gas-phase reaction CoHCl → Co + HCl; r2SCAN-D4//PBE0-D3(BJ) (remark: not checked against measurements; the saddle lies below the separated products); ΔH‡_298K for a single step 193.4 kJ mol⁻¹
gas-phase ligand exchange between AlH(CH<sub>3</sub>)<sub>2</sub> and SiH<sub>2</sub>Cl<sub>2</sub> to form AlH<sub>2</sub>(CH<sub>3</sub>) and SiHCl<sub>2</sub>CH<sub>3</sub>; ωB97M-V//ωB97X-D3(BJ) (remark: not checked against measurements); enthalpy of activation at 298 K (singlet pathway, from separated reactants) 66.6 kJ mol⁻¹
gas-phase reaction B(NEt2)3 + HF → BF(NEt2)2 + HNEt2; PBE0-D3(BJ) (remark: not checked against measurements; the barrier from the reactants' complex may be much higher); enthalpy of activation at 298 K (one step, relative to separated reactants) 40.4 kJ mol⁻¹; activation entropy at 298 K and 1 bar for a single step, relative to separated reactants -141 J/(mol K)
gas-phase reaction Pt(MeCp)Me3 + H2 → Pt(MeCp)HMe2 + CH4; ωB97M-V//PBE0-D3(BJ) (remark: not checked against measurements; oxidative addition wasn't searched); enthalpy of activation at 298 K (one step, relative to separated reactants) 187.7 kJ mol⁻¹; single-step Gibbs energy of the transition state relative to separated reactants at 298 K and 1 bar 222 kJ mol⁻¹; single-step Gibbs energy of the transition state relative to separated reactants at 500 K and 1 bar 247 kJ mol⁻¹; single-step Gibbs energy of the transition state relative to separated reactants at 700 K and 1 bar 272 kJ mol⁻¹
gas-phase reaction Mo(CO)5 + SiF(OH)(OSiH3)2 → MoH(OSiF(OSiH3)2)(CO)5, second reactant: a molecular model of a silanol beside a fluoride; surface modeled: silica; PW6B95-D3(BJ)//ωB97X-D3(BJ) (remark: not checked against measurements); enthalpy of activation at 298 K (singlet pathway, from separated reactants) 70.2 kJ mol⁻¹
the gas-phase reaction GaH2(OSiMe3) → GaH + SiMe3(OH); r2SCAN-D4//PBE0-D3(BJ) (remark: not checked against measurements); ΔH‡_298K for a single step 221.8 kJ mol⁻¹
gas-phase reaction Hf(OMe)3(OiPr) → HfH(OMe)3 + Me2CO; CCSD(T)//PBE0-D3(BJ) (remark: not checked against measurements; the saddle lies below the separated products); ΔH‡_298K for a single step 192.9 kJ mol⁻¹
gas-phase reaction P(OiPr)3 + H2O → P(OH)(OiPr)2 + iPrOH; CCSD(T)//PBE0-D3(BJ) (remark: not checked against measurements; the barrier from the reactants' complex may be much higher); enthalpy of activation at 298 K (one step, relative to separated reactants) 169.4 kJ mol⁻¹
gas-phase reaction Bi(NHMe)3 → BiH(NHMe)2 + HN=CH2; CCSD(T)//PBE0-D3(BJ) (remark: not checked against measurements); ΔH‡_298K for a single step 185.3 kJ mol⁻¹
gas-phase reaction HCOOH → H2O + CO; RPBE//PBE0-D3(BJ) (remark: the same calculation in ωB97M-V missed its lab check on main-group barriers); activation enthalpy ΔH‡ at 298 K, one step 247.1 kJ mol⁻¹
the gas-phase reaction B(OiPr)3 + NH3 → B(NH2)(OiPr)2 + iPrOH; ωB97M-V//PBE0-D3(BJ) (remark: not checked against measurements; the barrier from the reactants' complex may be much higher); enthalpy of activation at 298 K (one step, relative to separated reactants) 106.8 kJ mol⁻¹; single-step Gibbs energy of the transition state relative to separated reactants at 298 K and 1 bar 154 kJ mol⁻¹; single-step Gibbs energy of the transition state relative to separated reactants at 500 K and 1 bar 186 kJ mol⁻¹; single-step Gibbs energy of the transition state relative to separated reactants at 700 K and 1 bar 217 kJ mol⁻¹
gas-phase silylation reaction MoF<sub>5</sub> + SiH<sub>4</sub> → Mo(SiH<sub>3</sub>)F<sub>4</sub> + HF; ωB97M-V//ωB97X-D3(BJ) (remark: not checked against measurements); enthalpy of the doublet transition state relative to the separated reactants at 298 K 138.9 kJ mol⁻¹
protonolysis reaction Al(CH<sub>3</sub>)<sub>3</sub> + (CH<sub>3</sub>)<sub>3</sub>CNH<sub>2</sub> → Al((CH<sub>3</sub>)<sub>3</sub>CNH)(CH<sub>3</sub>)<sub>2</sub> + CH<sub>4</sub> in the gas phase; r2SCAN-D4//ωB97X-D3(BJ) (remark: the same calculation in ωB97M-V missed its lab check on activation energies); enthalpy of activation at 298 K (singlet pathway, from separated reactants) -5.7 kJ mol⁻¹
the gas-phase reaction PdCp(allyl) + HF → Pd(allyl)F + CpH; PBE0-D3(BJ) (remark: not checked against measurements; the saddle lies below the separated products; the barrier from the reactants' complex may be much higher); enthalpy of activation at 298 K (one step, relative to separated reactants) 33.0 kJ mol⁻¹; activation entropy at 298 K and 1 bar for a single step, relative to separated reactants -139 J/(mol K)
gas-phase reaction SiH3Me + H2O → SiH3(OH) + CH4; CCSD(T)//PBE0-D3(BJ) (remark: not checked against measurements; the barrier from the reactants' complex may be much higher); enthalpy of activation at 298 K (one step, relative to separated reactants) 197.0 kJ mol⁻¹
the gas-phase reaction SiF3(OtBu) → SiF3(OH) + Me2C=CH2; ωB97M(2)//PBE0-D3(BJ) (remark: not checked against measurements); ΔH‡_298K for a single step 206.9 kJ mol⁻¹
gas-phase ligand exchange between TaCl<sub>5</sub> and Si<sub>2</sub>H<sub>6</sub> to form TaHCl<sub>4</sub> and SiH<sub>3</sub>SiH<sub>2</sub>Cl; r2SCAN-D4//ωB97X-D3(BJ) (remark: not checked against measurements); enthalpy of activation at 298 K (singlet pathway, from separated reactants) 76.5 kJ mol⁻¹
the gas-phase reaction As(NHtBu)3 → As(NH2)(NHtBu)2 + Me2C=CH2; CCSD(T)//PBE0-D3(BJ) (remark: not checked against measurements); ΔH‡_298K for a single step 281.8 kJ mol⁻¹
gas-phase reaction ZnH(OtBu) → Zn + tBuOH; ωB97M-V//PBE0-D3(BJ) (remark: not checked against measurements); ΔH‡_298K for a single step 271.9 kJ mol⁻¹; one-step free-energy barrier, ΔG‡, at T = 298 K and p = 1 bar 267 kJ mol⁻¹; one-step free-energy barrier, ΔG‡, at T = 500 K and p = 1 bar 264 kJ mol⁻¹; one-step free-energy barrier, ΔG‡, at T = 700 K and p = 1 bar 261 kJ mol⁻¹
gas-phase reaction Ta(tBu)Cl4 → TaHCl4 + Me2C=CH2; CCSD(T)//PBE0-D3(BJ) (remark: not checked against measurements; the saddle lies below the separated products); ΔH‡_298K for a single step 89.3 kJ mol⁻¹
gas-phase reaction AlH2(tBu) → AlH3 + Me2C=CH2; CCSD(T)//PBE0-D3(BJ) (remark: the same calculation in ωB97M-V missed its lab check); ΔH‡_298K for a single step 120.2 kJ mol⁻¹
the gas-phase reaction AlH2(CH3) → AlH(CH2) + H2; optB88-vdW//PBE0-D3(BJ) (remark: the same calculation in ωB97M-V missed its lab check on main-group barriers); activation enthalpy ΔH‡ at 298 K, one step 262.0 kJ mol⁻¹
gas-phase reaction Nb(OtBu)5 + H2O → Nb(OH)(OtBu)4 + tBuOH; PBE0-D3(BJ) (remark: not checked against measurements; the saddle lies below the separated products; the reactants first form a complex; the barrier from the reactants' complex may be much higher); enthalpy of activation at 298 K (one step, relative to separated reactants) -20.3 kJ mol⁻¹; activation entropy at 298 K and 1 bar for a single step, relative to separated reactants -175 J/(mol K)
gas-phase reaction Ti(NiPr2)4 → TiH(NiPr2)3 + iPrN=CMe2; PBE0-D3(BJ) (remark: not checked against measurements); ΔH‡_298K for a single step 192.2 kJ mol⁻¹; ΔS^‡ for one step at 298 K, 1 bar 12 J/(mol K)